{"compound": "Rb₂PtCl₄ (rubidium tetrachloroplatinate)", "space_group": "P4/mmm, No. 123", "method": "hybrid DFT (HSE06)", "calculated lowest direct bandgap [eV]": 3.50}
{"compound": "Sr₂SnP₂", "space_group": "Pnma, No. 62", "method": "hybrid DFT (HSE06)", "calculated lowest direct bandgap [eV]": 1.39}